According to LAK on r²SCAN geometries, a Zn atom (with a share of the trapped electrons; neighbours O at 1.93, 2.02 and 2.24 Å; nearest metal Zn at 2.42 Å; 3.48 Å from the defect) at interstitial H (charge -1; as a hydroxyl; nearest metals In at 2.7 Å, In at 2.8 Å, Ga at 3.2 Å, In at 3.5 Å and Zn at 3.5 Å) in a-InGaZnO4 (cooling rate 270 K/ps) (remark: such values missed their lab check; a learned potential made the glass; it may ionize in a larger cell; metals trap two of the electrons, and in HSE06 such forms are almost never as stable as charge +1) has a zinc-67 quadrupolar coupling C_Q of 25.6 MHz and an electric field gradient asymmetry parameter of 0.64.